DFT results

Formula & Case & Theory & Remark & Number of contacts from film Zr to electrode Ru, normalized by interface area [per nm²] & Shortest distance from a film zirconium atom to an electrode ruthenium atom [Å] & Average Zr(film)–Ru(electrode) bond length [Å] \\
\hline
a shorted capacitor of polar (Pca21) ZrO2 (001) between O-ended RuO2(100) electrodes & 8 cation planes thick, rutile RuO2 strained to fit the film, abrupt single-domain model, polarization counted from cubic fluorite, polarity named as it started, at the interface that the polarization points toward & r2SCAN+rVV10 & not checked against measurements; the film's middle turned into the tetragonal phase; an electrode reconstructed; the film reconstructed here & 13.8 & 2.71 & 3.27 \\